| Formula | Case | Theory | Remark | Result |
|---|---|---|---|---|
| Si(111), with one F on each top Si atom | etch step ClF(g) → Cl (on the site's own Si) + F (on the site's own Si), with the surface's Si-Si (the named bond) and Si-F parted (the first reaction of ClF near the Si-Si back bond of (*Si)3SiF), 1.15 nm² cell | RPBE//r2SCAN+rVV10 | not checked against measurements | adsorption energy before reaction (negative if bound) 0.28 eV; reaction energy (from the separated reactants to the product) -2.71 eV |
| alpha-cristobalite SiO2 (101) surface, single silanol coverage 4.9 /nm² | reaction O-Hf(C5H5)2Cl* + H2O → O-Hf(C5H5)2(OH)* + HCl (co-reactant's ligand exchange; following O-H* + HfCp2Cl2 → O-Hf(C5H5)2Cl* + HCl; the grafted Hf is bonded to one O of the surface), A = 1.63 nm² per surface cell | r2SCAN+rVV10 | not checked against measurements | adsorption energy before reaction (negative if bound) -0.71 eV; reaction energy (from the separated reactants to the separated products) 0.52 eV; reaction energy (from the separated reactants to the adsorbed products, before desorption) 0.32 eV; desorption energy of the gaseous product 0.19 eV |